Calculated properties

r2SCAN run on NbRu5Ta2Ti2 (P4/mmm, no. 123), Ag substitutional on Ru (13-fold site), 1 in 20 finished: density of states within about 0.4 eV of the Fermi energy = 0.517 states/eV per atom
r2SCAN run on CoIn8 (P-62m), (10-10) surface, 13.5 Å film finished: average nearest-neighbor distance = 2.802 Å, slab thickness d between the centres of the outermost atoms = 11.29 Å, shortest interatomic contact = 2.704 Å
HSE06 run on (010) Cd2Hg2STe3 surface (Cm, no. 8), 6.7 Å film (remark: doubtful: it includes the strain energy of another functional's geometry) finished: surface energy = 0.19 J/m2
HISS run on IrPd3Pt4 (C2/m, no. 12) finished: density of states within about 0.4 eV of the Fermi energy = 0.955 states/eV per atom